Within DFT (PBE), the (311) surface plane of fcc copper (d_slab = 10.7 Å) (remark: doubtful: it includes the strain energy of another functional's geometry) is found to have a specific surface energy of 1.7 J/m^2. As measured, Cu (Fm-3m) has a mean surface energy of 1.67 J/m² (solid-vapour, used for boundary data at 1065 C). Within PET-OMat-S (machine-learned potential), the (11-20) surface plane of ordered Cd0.5Hg0.5Se0.5Te0.5 in P3m1 (d_slab = 6.6 Å) is found to have a specific surface energy of 0.1 J/m^2. The (0001) surface plane of NaMo3Se3 (sodium molybdenum selenide) in P63/m (d_slab = 6.7 Å) was studied in PW91 (remark: doubtful: it includes the strain energy of another functional's geometry), where its specific surface energy equals 1.0 J/m^2. Within DFT (PBE), the (100) surface plane of ordered Hf0.5Zr0.5O2 in I-4m2 (d_slab = 8.0 Å) (remark: doubtful: it includes the strain energy of another functional's geometry) is found to have a specific surface energy of 0.9 J/m^2. Within DFT (PBE), the (110) surface plane of B2 ScCd in Pm-3m (d_slab = 14.8 Å) (remark: doubtful: it includes the strain energy of another functional's geometry) is found to have a specific surface energy of 1.1 J/m^2. The (100) surface plane of GaAl2SbAs2 in I-4m2 (d_slab = 4.2 Å) was studied in DFT (r2SCAN), where its specific surface energy equals 0.6 J/m^2. The (10-10) surface of wurtzite AlN in P63mc (10.8 Å film) was studied in PBE+D3 (remark: doubtful: it includes the strain energy of another functional's geometry), where its specific surface energy equals 2.5 J/m^2. The (11-20) surface plane of Ge2SiC in R3m (d_slab = 7.1 Å) was studied in DFT (PBEsol) (remark: doubtful: it includes the strain energy of another functional's geometry), where its specific surface energy equals 1.0 J/m^2. Within DFT (PBEsol), the (11-20) surface of MnFeNi in P3m1 (3.6 Å film) (remark: doubtful) is found to have a specific surface energy of 3.2 J/m^2. Within DFT (PBEsol), the (11-20) surface of CoNiGe2Si2 in R3m (5.8 Å film) is found to have a specific surface energy of 1.5 J/m^2. Within DFT (r2SCAN), the (110) surface plane of rutile titanium(IV) oxide (d_slab = 9.7 Å) (remark: doubtful: it includes the strain energy of another functional's geometry) is found to have a specific surface energy of 1.0 J/m^2. Measurements on TiO2 (rutile, P42/mnm) find a mean surface energy of 2.2 J/m² (anhydrous surface). Within vdW-DF-C09, the (111) surface plane of intermetallic LaIn3 in Pm-3m (d_slab = 11.1 Å) (remark: doubtful: it includes the strain energy of another functional's geometry) is found to have a specific surface energy of 1.0 J/m^2. Within vdW-DF, the (11-20) surface plane of intermetallic K4PtPd in R-3m (d_slab = 8.0 Å) (remark: doubtful: it includes the strain energy of another functional's geometry) is found to have a specific surface energy of 0.4 J/m^2. Within DFT (PBEsol), the (111) surface plane of intermetallic Ni3Ga in Pm-3m (d_slab = 6.1 Å) is found to have a specific surface energy of 1.9 J/m^2. Within DFT (PBEsol), the (110) surface plane of intermetallic FeW3 in Fm-3m (d_slab = 4.4 Å) is found to have a specific surface energy of 3.1 J/m^2. Within PET-OMat-S (machine-learned potential), the (100) surface plane of ordered Zr0.5Ti0.5Si in Pmn21 (d_slab = 5.6 Å) is found to have a specific surface energy of 1.8 J/m^2.